compound, space group, functional, result
tetragonal Y2Au2In, P4/mbm, DFT (PBE), calculated band gap Eg 0.00 eV
tetragonal HClO, P4_1, r2SCAN+D4, magnetic moment per atom 0.00 μB/atom